Q: What does r2SCAN give for rhombohedral O12 Sb1 Y6 (R-3)?
A: The rms displacement along one axis at 0 K (Y) is 0.036 Å, the rms displacement along one axis at 0 K (Sb) is 0.028 Å and the rms displacement along one axis at 0 K (O) is 0.056 Å.

Q: What does r2SCAN give for orthorhombic Cr1 Cu1 Hf1 S4 (Imma)?
A: The mean phonon frequency is 220 cm-1, the Debye temperature of the mean phonon frequency is 423 K, the widest phonon gap is 0 cm-1, the zero point energy is 41.0 meV/atom and the isochoric specific heat at 298 K is 0.371 J/(g K).

Q: What does r2SCAN give for hexagonal Na1 Nb1 S2 (P6_3/mmc) (T = 300 K)?
A: The lattice thermal conductivity within one 100 nm grain (a) is 12 W/(m K), the lattice thermal conductivity within one 100 nm grain (b) is 12 W/(m K) and the lattice thermal conductivity within one 100 nm grain (c) is 3.1 W/(m K).

Task: estimate the r2SCAN result for monoclinic Ba1 Be1 Nd2 O5 (P2_1/c) (remark: without LO-TO splitting).
Answer: highest zone-center phonon frequency 799 cm⁻¹

Q: What does r2SCAN give for orthorhombic Mg1 O5 Zr2 (Cmcm)?
A: The highest polar longitudinal frequency is 807 cm-1.

Q: What does HSE06 + spin-orbit coupling give for mobile holes (h⁺) in monoclinic As1 O4 Sb1 (P2_1/m)?
A: The Seebeck coefficient at 900 K (doping 1e+18 per cm³) is 774 μV/K, the Seebeck coefficient at 900 K (doping 1e+19 per cm³) is 575 μV/K, the Seebeck coefficient at 900 K (doping 1e+20 per cm³) is 378 μV/K and the Seebeck coefficient at 900 K (doping 1e+21 per cm³) is 186 μV/K.

Task: estimate the HSE06 result for monoclinic Ba1 S4 Sn3 (Pm).
Answer: electronic permittivity 9.31, refractive index 3.05, birefringence 0.323, reflectance below the gap 0.256 and electronic polarisability 37.0 Å³ per formula unit

Q: What does HSE06 + spin-orbit coupling give for mobile holes (h⁺) in rhombohedral In1 Sn1 Te1 (R-3m)?
A: The Seebeck coefficient at 300 K (doping 1e+18 per cm³) is 286 μV/K, the Seebeck coefficient at 300 K (doping 1e+19 per cm³) is 144 μV/K and the Seebeck coefficient at 300 K (doping 1e+20 per cm³) is 59 μV/K.

Task: estimate the r2SCAN result for monoclinic F6 Ho1 K1 Rb2 (P2_1/c).
Answer: highest polar longitudinal frequency 441 cm-1

Q: What does r2SCAN+rVV10 give for orthorhombic Rb2 Se3 (Cmc2_1) (T = 300 K)?
A: The lattice thermal conductivity within one 100 nm grain (a) is 0.67 W/(m K), the lattice thermal conductivity within one 100 nm grain (b) is 0.58 W/(m K) and the lattice thermal conductivity within one 100 nm grain (c) is 0.52 W/(m K).

Q: What does r2SCAN+U give for trigonal Ba2 Fe10 Ni1 O22 Sn2 (P-3m1) (T = 300 K)?
A: The lattice thermal conductivity is 4.3 W/(m K), the isotopically pure lattice thermal conductivity is 4.4 W/(m K), the lattice thermal conductivity in 100 nm grains is 3.0 W/(m K), the lattice thermal diffusivity is 1.6 mm²/s, the isochoric heat capacity is 2.73 MJ/(m³ K) and the heat capacity weighted anharmonic linewidth percent of frequency is 1.8.

Task: estimate the r2SCAN+rVV10 result for monoclinic As3 Ba2 Cd2 (C2/m).
Answer: highest phonon frequency 234 cm-1, mean phonon frequency 111 cm-1, Debye temperature of the mean phonon frequency 213 K, widest phonon gap 37 cm-1, zero point energy 20.7 meV/atom and isochoric specific heat at 298 K 0.234 J/(g K)